{"formula": "Lu1 O8 Ta2 Y1", "sg": "C2, No. 5", "xc": "MACE-MPA-0 (machine-learned potential)", "G_Hill [GPa]": 71.06, "polycrystalline Young's modulus (Hill) [GPa]": 185.3}
{"formula": "AlB2As3", "sg": "P-6m2", "xc": "revPBE+D3(BJ)", "electronic density of states near the Fermi level (within about 0.4 eV) [states/eV per atom]": 0.260}